Simulation summary

* cubic barium indium oxide (Ba3InO) in Pm-3m, cubic, +3% (001) biaxial strain: r2SCAN resistivity times mean free path, ρλ (along c) 18.57 10⁻¹⁶ Ω m², energy relative to the unstrained cell 8.311 meV/atom, mean in-plane stress, positive in tension 1.264 GPa
* hexagonal intermetallic AgCu2Sn2 in P-6m2, hexagonal, same cell size and shape as PdCu2Sn2: r2SCAN resistivity times mean free path, ρλ (along c) 11.97 10⁻¹⁶ Ω m²
* trigonal ordered Sr0.5Ca0.5AuAl in P-3m1, trigonal: r2SCAN resistivity times mean free path, ρλ (along c) 28.94 10⁻¹⁶ Ω m²
* trigonal intermetallic YGa3Al2 in P-3m1, trigonal: PBEsol resistivity times mean free path, ρλ (along c) 31.89 10⁻¹⁶ Ω m²
* tetragonal intermetallic Ir5Ru in P4/mmm, tetragonal: r2SCAN resistivity times mean free path, ρλ (along c) 5.370 10⁻¹⁶ Ω m²
* Ba3Y in P4/mmm: PBEsol resistivity times mean free path, ρλ (along c) 20.92 10⁻¹⁶ Ω m²
* trigonal intermetallic LaMgAg2In2 in P-3m1, trigonal: r2SCAN resistivity times mean free path, ρλ (along c) 16.44 10⁻¹⁶ Ω m²
* hexagonal intermetallic CuHfSn in P6_3mc, hexagonal, same cell size and shape as CuTiSn: PBEsol resistivity times mean free path, ρλ (along c) 10.37 10⁻¹⁶ Ω m²
* ScHf2Cu3 in P4/mmm, on the lattice of ScHf2Rh3: r2SCAN resistivity times mean free path, ρλ (along c) 10.92 10⁻¹⁶ Ω m²
* tetragonal calcium rhodium copper nitride (Ca2RhCuN) in P4/mmm, tetragonal: r2SCAN resistivity times mean free path, ρλ (along c) 6.661 10⁻¹⁶ Ω m²
* tetragonal intermetallic Mg2ZrPt3 in P4/mmm, tetragonal, same cell size and shape as Mg2TaPt3: r2SCAN resistivity times mean free path, ρλ (along c) 12.37 10⁻¹⁶ Ω m²
* tetragonal potassium nickel selenide (KNi2Se2) in I4/mmm, tetragonal, P = 4 GPa: PBEsol resistivity times mean free path, ρλ (along c) 26.71 10⁻¹⁶ Ω m²